Calculated properties

We ran r2SCAN on U4Hf3P8 [R-3m] and found that its mean atomic volume is 21.4 Å3/atom.
When CdCa3O4 [#221] is calculated with r2SCAN, the mean atomic volume is 13.6 Å3/atom.